Calculated properties

transition-state theory on PBEsol with r²SCAN+rVV10's prefactor run on lone Ta adatom at a step of Pt(100) whose edge runs along a close-packed row (remark: the same calculation in r2SCAN+rVV10 missed its lab check on barriers; the adatom is metastable, as it's lower once it enters or rearranges the surface; the prefactor is assumed, and may be tenfold off) finished: k_ex,down per path (T = 25 °C) = 9.4e+08 s⁻¹, k_ex,down per path (T = 100 °C) = 4.7e+09 s⁻¹, k_ex,down per path (T = 250 °C) = 2.9e+10 s⁻¹, k_ex,down per path (T = 400 °C) = 8e+10 s⁻¹
PBE0-D3(BJ)//ωB97X-D3(BJ) run on gaseous Mo(acac)3⁺, triplet, cation of: tris(acetylacetonato)molybdenum (remark: the singlet is spin-contaminated, so the true gap is probably about twice this) finished: singlet–triplet electronic energy gap (E_S − E_T) = 0.31 eV
TASK on r²SCAN geometries run on MgZnO2 (Pmc2₁) with 6.25% Ce substitution for Mg (1.3×10²¹ cm⁻³), ordered alloy, periodic dopants in charge state q = 0, undoped lattice parameters from r2SCAN, w/o SOC (remark: not checked against measurements) finished: mean energy of the fourth-lowest majority-spin Ce f level in the conduction band (above the valence band edge) = 5.59 eV, bottom of the fourth-lowest majority-spin Ce f level in the conduction band (above the valence band edge) = 5.56 eV, top of the fourth-lowest majority-spin Ce f level in the conduction band (above the valence band edge) = 5.72 eV, filling of the fourth-lowest majority-spin Ce f level in the conduction band = 0.0 %, share on Ce of the fourth-lowest majority-spin Ce f level in the conduction band = 93 %
r²SCAN-D4/SMD//B3LYP-D4 run on aqueous-phase oxidation of InCl2(H2O)-NH2 (a model cluster for InN) with H2O2 at the In-N bond, with 3 extra water molecules treated explicitly, 1 mol L⁻¹ etchant, oxidation via a multistep mechanism (remark: this method missed its lab check; includes the metal's uptake of water; the metal may hold too few waters) finished: relative Gibbs energy of the pre-reactive complex (25 °C, separated reactants as zero) = -18.4 kJ/mol, free energy of TS1 (In–O formation with H transfer) relative to the isolated reactants at 25 °C = 15.5 kJ/mol
DFT-HSE06 run on polar-oriented GaN with SiO2 overlayers, Ga atom (bonded to 4 N at 1.89 to 1.92 Å; 1.9 Å from the defect's centre; 1.5 Å into the GaN from the interface at the N face (000-1) of GaN) at an N dangling bond (backed by three Ga) (charge 0; spin moment 1 μB; 1.1 Å into the GaN from the interface at the N face (000-1) of GaN) in a stack (remark: one small model of the interface) finished: IAO-derived net atomic charge q(Ga) in the ground state = 0.86 e
HSE06 (relaxed in HSE06) run on a-InGaZnO (In:Ga:Zn = 2:3:1) with one O atom replaced by F, E_F = E_C, relative to ½F2 and ½O2, O site with neighbors Ga (1.88 Å), Ga (2.02 Å), Zn (2.12 Å) and In (2.22 Å) in the pristine host (remark: a learned potential made the glass; not checked against measurements; one site in one model; includes a lasting rearrangement of the glass) finished: E^f (q = +1) = -0.82 eV
DFT-r2SCAN run on amorphous In-Ga-Zn oxide (In:Ga:Zn = 2:1:3), In atom (bonded to 5 O and 1 H; to 6 O without the defect; 2.19 Å from the defect) at an O vacancy holding one H (charge -1; as H on metal; the missing O was bonded to 2 In, 1 Ga and 1 Zn; nearest metals In at 2.0 Å, In at 2.2 Å, Zn at 2.5 Å, Ga at 3.0 Å and Zn at 3.1 Å) (remark: such values missed their lab check, which had only other elements; a learned potential made the glass; metals trap two of the electrons, and in HSE06 such forms are almost never as stable as charge +1) finished: ¹¹⁵In NQCC (C_Q) = 210 MHz, EFG tensor asymmetry = 0.37
PBEsol ΔSCF on HSE06 geometries run on amorphous ZrO2 on amorphous SiO2, O atom (bonded to 1 Si at 1.63 Å and 2 Zr at 2.12 to 2.19 Å; 5.0 Å from the defect's centre; 0.1 Å into the amorphous ZrO2 from the interface) at an O vacancy (charge 0; 2.8 Å into the amorphous ZrO2 from the interface) in a stack (remark: atoms' shifts narrowly missed their lab check; one small model of the interface; includes a wider rearrangement of the stack; atoms move off their sites) finished: XPS binding-energy shift of O 1s from the same atom's defect-free value = 0.66 eV, initial-state part of the defect-induced O 1s BE shift (same atom, with vs. without the defect) = 0.86 eV, ΔE_B^final(O 1s), screening term only, vs. the same atom without the defect = -0.20 eV
LAK ΔSCF on r²SCAN geometries run on amorphous mixed oxide of indium, gallium and zinc in the atomic proportions 3:2:1, O atom (neighbours Ga at 1.93 Å (which has 4 O), In at 2.04 Å (4 O), In at 2.22 Å (5 O), Zn at 2.23 Å (5 O); 2.28 Å from the defect) at an O vacancy holding one H (charge -1; as H on metal; the missing O was bonded to 1 In, 2 Ga and 1 Zn; nearest metals Ga at 1.8 Å, Ga at 2.2 Å, In at 2.5 Å, Ga at 3.0 Å and Zn at 3.2 Å) (remark: not checked against measurements; a learned potential made the glass; it may ionize in a larger cell; metals trap two of the electrons, and in HSE06 such forms are almost never as stable as charge +1; includes a lasting rearrangement of the glass; without the cell's charged background, about 0.2 eV higher per unit of positive charge) finished: O 1s binding energy relative to the average for oxygen in the defect-free film = -0.55 eV
DFT-HSE06 run on m-HfO2, W-La pair (W_{Hf}–La_{Hf}), charge -1, spin 1, about C1 symmetry, nucleus: La with 7 O at 2.24 to 2.45 Å, part of the defect, 3.36 Å from the atom with the most spin (remark: hardly checked against measurements for such a metal; the isotropic part lacks core polarization) finished: principal ¹³⁹La hyperfine coupling of smallest magnitude = 3.85 MHz, principal ¹³⁹La hyperfine coupling of second-largest magnitude = 4.47 MHz, largest-magnitude principal value of the ¹³⁹La hyperfine tensor = 5.85 MHz
rev-vdW-DF2 run on reaction MeCpH* → (MeCp)* + H* on Si-terminated ZrSi2(021) (axes c < a < b), MeCpH: 1-methylcyclopentadiene finished: breaking C-H bond distance at the TS = 1.46 angstrom, ν‡ (magnitude of the imaginary frequency, fixed slab) = 997 cm^-1, transition-state net Bader charge of the adsorbate = -0.77 e, ΔZPE‡ (forward) = -0.18 eV
DFT-r2SCAN run on Si diffusion in fcc Cu along the Σ3 (112) symmetric tilt grain boundary with tilt axis [1-10] (remark: this method missed its lab check) finished: energy difference between substitutional Si and the most stable state of Si there = 0.00 eV, relative stability of the Si_Cu–V_Cu pair (energy above the most stable Si state there) = 0.67 eV, energy of interstitial or interstitialcy Si above the most favourable Si configuration there = 1.04 eV
HSE06 on r²SCAN geometries run on amorphous mixed oxide of indium, gallium and zinc in the atomic proportions 1:4:1, Ga atom (bonded to 4 O; 3.14 Å from the defect) at an O vacancy holding one H (charge -1; as H on metal; the missing O was bonded to 1 In and 3 Ga; nearest metals Ga at 1.8 Å, Ga at 2.0 Å, In at 2.5 Å, Ga at 2.5 Å and Ga at 3.1 Å) (remark: such values missed their lab check; a learned potential made the glass; metals trap two of the electrons, and in HSE06 such forms are almost never as stable as charge +1) finished: ⁷¹Ga quadrupole coupling C_Q (eQV_zz/h) = 23.4 MHz
DFT-r2SCAN run on Ta2N [P-31m, #162], migration of the Br interstitial, highest TS for 2D diffusion in the (001) plane, Br coordination: 6 Ta + 4 N (remark: rough, from a coarse k-mesh) finished: Ω_rel = 19.4 Å³
DFT-r2SCAN run on IrAl [Pm-3m, #221], He at a vacancy trap on the Ir sublattice, He coordination: 8 Al + 6 Ir (remark: the real crystal is probably full of vacancies, unlike this ideal one; rough, from a coarse k-mesh) finished: Ω_rel = -3.3 Å³
r²SCAN+rVV10 run on H-terminated Si(110) (apart from the reaction site), band of the symmetric B-Cl stretch of Cl bonded to B (mixed with the motion of the slab's own bonds; Si-B stretch of B bonded to two Cl and Si; the lower in wavenumber of 2 such; one mode per cell) at the reacting site after the step BCl3(g) → BCl2* + Cl* (at two bonded surface atoms (bare Si and bare Si)), cell area 1.3 nm² (remark: the product may have lower forms; less sure, as it couples to atoms that were held) finished: harmonic vibrational frequency = 434 cm^-1, harmonic frequency ω of the deuterated analog (D for H) = 434 cm^-1
r²SCAN+rVV10 run on BSG (Si30B8O72, B:Si = 4:15), reaction Si-O + H2 → Si-H + H-O of one molecule with one Si-O bond, at one 1.63 Å bond picked for a low transition state and for a low product, with the attacked Si bonded to 4 O, and the leaving O to 1 B and 1 Si at an angle of 137° to the bond (remark: this method missed its lab check on reaction energies; the glass is a bond-switching model) finished: ΔG_rxn (25 °C, each gas at 1 bar) = 1.09 eV, ΔG_rxn (400 °C, each gas at 1 bar) = 1.57 eV, ΔG_rxn (900 °C, each gas at 1 bar) = 2.22 eV
RPBE//rev-vdW-DF2 run on surface reaction TaF5(a) → TaF4(a) + F(a) on the Si termination of TaSi2(10-12) in the presence of 11.8 preadsorbed Si atoms per nm², surface cell area 1.53 nm² finished: forward barrier E_a,fwd, referenced to the adsorbed reactant = 0.30 eV, E_TS relative to the gas-phase reactant = 0.08 eV, TS energy shift, covered minus clean surface, gas-referenced = -0.62 eV
DFT-r2SCAN run on a-In-Ga-O (cation ratio In:Ga = 1:2), Ga atom (bonded to 4 O; 3.58 Å from the defect) at an O vacancy (charge +2; the missing O was bonded to 1 In and 2 Ga; nearest metals Ga at 1.8 Å, In at 2.1 Å, Ga at 2.6 Å, Ga at 3.2 Å and In at 3.3 Å) (remark: not checked against measurements; a learned potential made the glass; includes a lasting rearrangement of the glass; without the cell's charged background, about 0.2 eV higher per unit of positive charge; with the core hole its sign may differ) finished: initial-state chemical shift of the Ga 1s binding energy from its mean in the defect-free film = 0.85 eV, Ga 1s binding energy shift in the initial-state approximation, relative to the same atom without the defect = 0.47 eV
HSE06 on r²SCAN geometries run on a-In-Ga-O (cation ratio In:Ga = 2:1), O atom (bonded to 2 In and 2 Ga; 3.00 Å from the defect) at interstitial H (charge -1; as H on metal; nearest metals In at 1.8 Å, Ga at 2.5 Å, Ga at 2.8 Å, Ga at 2.9 Å and Ga at 3.0 Å) (remark: such values missed their lab check; a learned potential made the glass; usually not the lowest form at this charge; includes a lasting rearrangement of the glass) finished: ¹⁷O QCC (C_Q) = -2.56 MHz
DFT-r2SCAN run on single Y interstitial in a-C:H with 36% H content, q = +1, cell-to-cell mean (remark: not checked against measurements; the glass is a bond-switching model; may be too low, as a lower state was found; a lower path may be missing; an electronic state is unsure) finished: activation barrier for moving 10 Å from the ground-state site = 2.68 eV
LC-ωPBE-D3(BJ)/SMD//B3LYP-D4 run on the aqueous cleavage of the Ge-N bond of GeF3-NH2 (a cluster model of the oxidised surface of a nitride of Ge) by water, 3 further explicit waters, in pure water, associative path (remark: this method missed its lab check) finished: Gibbs energy of activation at 25 °C taken as the largest increase from the reactants or any preceding minimum = 80.6 kJ/mol, lg(k/s⁻¹) per bond from Eyring theory in pure H2O at 25 °C = -1.3
HSE06 on r²SCAN geometries run on amorphous mixed oxide of indium, gallium and zinc in the atomic proportions 1:2:1, Zn atom (bonded to 4 O at 1.96 to 2.17 Å), defect-free, melt-quenched sample 5 (remark: such values missed their lab check; a learned potential made the glass) finished: ⁶⁷Zn quadrupole coupling constant (C_Q) = -21.8 MHz
ωB97X-D3(BJ) run on gas-phase abstraction Ni(acac)2 + NH2 → Ni(CH3C(O)CHC(CH2)O)(acac) + NH3, acac: acetylacetonate (remark: a ground state's spin is unsure) finished: activation entropy at 298 K and 1 bar from separated reactants, quartet path = -153.6 J/(mol K), change in zero-point energy from the separated reactants to the quartet-path transition state = -0.4 kJ/mol
r²SCAN+rVV10 run on Mo(211) slab, initially bare, with Br surface coverage of 2.1 atoms per square nanometre, 0.97 nm² surface cell (remark: its electronic state is in doubt; r2SCAN+rVV10's magnetism here may be an artefact) finished: Bader charge state (average net charge) of newly added Br attached to 2 Mo = -0.56 e, d_Br-Mo (avg.), added Br bound to 2 Mo = 2.600 angstrom
DFT-r2SCAN run on V_Al near the Si3N4/Al0.25Ga0.75N interface on the polar faces of Al0.25Ga0.75N, 3.9 Å deep in Al0.25Ga0.75N from interface 2, the N-polar (000-1) face of Al0.25Ga0.75N in contact with Si3N4, 4-fold N coordinated (remark: one site in one model; the defect moves or rebonds away from this site; the same calculation in HSE06 missed its lab check) finished: effective correlation energy U for defect charge q = +2 = -0.65 eV, effective correlation energy U for defect charge q = +1 = 0.71 eV
DD-r²SCAN run on ZnSe, Cr replacing Zn, spin magnetic moments of 3 and 4 μB in charge states +1 and 0, respectively finished: (+1/0) defect level above the top of the valence band = 0.64 eV, (+1/0) defect level below the bottom of the conduction band = 2.17 eV; vs experiment: ZnSe (F-43m): defect level above the valence band = 0.44 eV (for Cr, single donor (0/+))
PBEsol ΔSCF on r²SCAN+rVV10 geometries run on pristine tungsten (110) substrate, Cl atom (in ClSi; bonded to Si) of reacted SiCl2 (split into ClSi (on W) and Cl (on W)), surface concentration Γ = 0.88 nm⁻² (remark: its lab check passed, but had no case like this; other products may be lower) finished: Cl 2p3/2 core-level binding energy relative to E_F (calibrated against one experimental peak) = 198.98 eV
rev-vdW-DF2 run on reaction SiH2Cl2* → SiH2Cl* + Cl* on Si-terminated C54-TiSi2(111) precovered with 3.9 (Cp) per nm², surface cell area 1.82 nm² (remark: this method missed its lab check on clean surfaces' barriers; the layer has a lower arrangement that the search missed; the barrier may be too high, as the path starts above the reactants' lowest state; only an estimate, as no saddle converged; further bonds break past the saddle) finished: forward barrier E_a,fwd, referenced to the adsorbed reactant = 1.22 eV, E_TS relative to the gas-phase reactant = 0.87 eV
ωB97X-D3(BJ) run on reactant complex (RC) of MoOCl3 + CH3CH(CH3)OH → MoO(CH3CH(CH3)O)Cl2 + HCl, a gas-phase protolysis, spin-1/2 state finished: d(H–Cl) for the bond formed by the reaction = 2.48 angstrom, hydrogen-chlorine bond order from Mayer analysis for the bond that the reaction forms = 0.03
optB86b-vdW run on sliding vdW homobilayer of GaS (0° twist, initial stacking AbbA BccB, final stacking AbbA CaaC), in-plane lattice strained +2% along both axes, site letters run upward, cations lowercase and anions uppercase (remark: not checked against measurements) finished: shear-type domain boundary energy (Frenkel-Kontorova) = 0.702 eV/nm, tensile domain wall energy (Frenkel-Kontorova model) = 1.108 eV/nm, tensile soliton width (Frenkel-Kontorova model) = 6.30 nm
harmonic transition-state theory on RPBE//rev-vdW-DF2 run on reaction Rh(CH2CHCHCH)(Cp)* → Rh(Cp)* + CH2CHCHCH* on Rh(100) (remark: an adsorbate's ring lies on the surface, and has nearly left its metal; the barrier may be too low, as DFT didn't follow the whole path) finished: log₁₀ of the forward rate constant k_f (s⁻¹) at 200 °C = 6.2, log₁₀ of the forward rate constant k_f (s⁻¹) at 300 °C = 7.5, log₁₀ of the forward rate constant k_f (s⁻¹) at 400 °C = 8.4